Calculated properties

the study of a defect in DD-RSH-CAM (with r²SCAN+rVV10's lattice and size correction) run on Ba2CaBi2 (Cmc2_1, orthorhombic), bismuth-site vacancy finished: depth of the deepest anion vacancy level from the nearest band edge (DD-RSH-CAM) = 0.54 eV, donor ionisation energy EC − ED calculated with DD-RSH-CAM = 0.09 eV
the study of a defect in DD-RSH-CAM (with r²SCAN+rVV10's lattice and size correction) run on ordered Hg0.5Cd0.5Se0.5S0.5 (R3m, rhombohedral), sulfur-site vacancy finished: depth of the deepest anion vacancy level from the nearest band edge (DD-RSH-CAM) = 0.24 eV, donor ionisation energy EC − ED calculated with DD-RSH-CAM = 0.24 eV
the study of a defect in DD-RSH-CAM (with r²SCAN+rVV10's lattice and size correction) run on Ag2HgSiTe3Se (Cm, monoclinic), tellurium-site vacancy finished: depth of the deepest anion vacancy level from the nearest band edge (DD-RSH-CAM) = 0.28 eV, donor ionisation energy EC − ED calculated with DD-RSH-CAM = 0.79 eV